First-principles data

La$_4$CaSb$_5$ in Immm
functional: r²SCAN+rVV10
formation energy: -1.4 eV/atom

ZrYSi in P4/nmm
functional: r²SCAN
formation energy: -0.7 eV/atom

Ni2AuIn4 in R-3m
functional: r²SCAN
formation energy: -0.2 eV/atom

NiZr$_3$ in Cmcm
functional: r²SCAN
formation energy: -0.2 eV/atom

Zr2MoGe6 in C222
functional: r²SCAN
formation energy: -0.4 eV/atom

Pd$_3$NbZr$_4$ in P4/mmm
functional: r²SCAN
formation energy: -0.4 eV/atom

SnPuCsI$_6$ in P312
functional: r²SCAN+U
formation energy: -1.2 eV/atom

FeH$_2$Br$_5$ in P2$_1$/m
functional: r²SCAN+U+rVV10
formation energy: -0.4 eV/atom

Na$_2$Mg$_2$Fe$_2$S$_3$O$_{24}$Se$_3$ in R3
functional: r²SCAN+U
formation energy: -1.6 eV/atom

IrCaP in P2$_1$3
functional: r²SCAN
formation energy: -1.1 eV/atom

SnNi$_3$Mg$_2$ in P6$_3$/mmc
functional: r²SCAN
formation energy: -0.2 eV/atom

LaBaLiBr$_6$ in P$\bar{3}$1c
functional: r²SCAN+rVV10
formation energy: -2.2 eV/atom

ZnRu$_2$N$_6$H$_{18}$Br$_7$ in P2$_1$/m
functional: r²SCAN+rVV10
formation energy: -0.5 eV/atom

Sn$_2$AuPdLa in I$\bar{4}$m2
functional: r²SCAN
formation energy: -0.7 eV/atom

BaCu$_2$Ge$_3$O$_9$·H$_2$O in Cmcm
functional: r²SCAN+U
formation energy: -1.8 eV/atom

HfTiRh2Sb2 in Pm
functional: r²SCAN
formation energy: -1.0 eV/atom

GaZnMg$_{14}$ in P$\bar{6}$m2
functional: r²SCAN
formation energy: 0.0 eV/atom

CH3Br in Cmc21
functional: r²SCAN+rVV10
formation energy: -0.2 eV/atom

fibrous red P in P$\bar{1}$
functional: r²SCAN+rVV10
formation energy: 0.0 eV/atom
experimental value: P (red): formation enthalpy -17.6 kJ/mol (298.15 K)

Ca$_6$P$_2$NBr$_3$ in C2/m
functional: r²SCAN+rVV10
formation energy: -1.7 eV/atom

TiPd$_2$Si in Cmcm
functional: r²SCAN
formation energy: -0.7 eV/atom

K$_3$As$_2$Te$_4$ in C2/c
functional: r²SCAN+rVV10
formation energy: -0.6 eV/atom

LTO CuLa$_2$O$_4$
functional: r²SCAN+U
formation energy: -2.9 eV/atom

YLa$_3$K$_4$S$_8$ in R$\bar{3}$m
functional: r²SCAN+rVV10
formation energy: -2.2 eV/atom